Computed values

* bcc Mo Σ3 (111)[11̄0] symmetric tilt grain boundary containing N solute, most stable site, one solute atom per 0.69 nm²: DFT-r2SCAN minimum N-Mo distance from the solute 2.11 Å, net Bader charge of the N solute -1.50 e, volume of the Voronoi polyhedron around the N solute 10.3 Å3